Compound  Space group  Functional  Crystallographic density D_x [g cm⁻³]  Energy relative to the most stable decomposition products [meV/atom]  Cohesion energy [eV atom⁻¹]
triclinic CuMo2Cl7  P-1, triclinic  r2SCAN+rVV10  3.87  22  3.65